We ran HISS on a Si dangling bond (backed by two Si and one Ge, a centre of the Pb family) near the interface of SiO2 on biaxially strained Si0.5Ge0.5(001) (in-plane lattice constant of Si) (within Si0.5Ge0.5, 0.9 Å from interface no. 1) (remark: one site in one model; the same calculation in HSE06 failed its lab check on Si and SiC) and found that its effective Hubbard correlation energy U of the defect at charge 0 is 0.96 eV. When polar o-HfO2 with 3.12% of the cations replaced by Sr and 1.56% of the O sites left vacant as compensation ((111) thin film under +1% biaxial strain, one quasirandom Hf31SrO63 supercell) is calculated with r2SCAN (remark: not checked against measurements), the ⟨ε^S⟩, static relative permittivity is 22.8, the κ along the surface normal of the film (static, fixed strain) is 22.2, the mean high-frequency relative permittivity is 4.65, the static dielectric constant along the long a axis at fixed strain is 20.2, the ε_22(0), electronic plus ionic, at fixed strain is 24.3 and the static dielectric tensor component ε_33 at fixed strain, with 3 along the polar axis c is 24.0.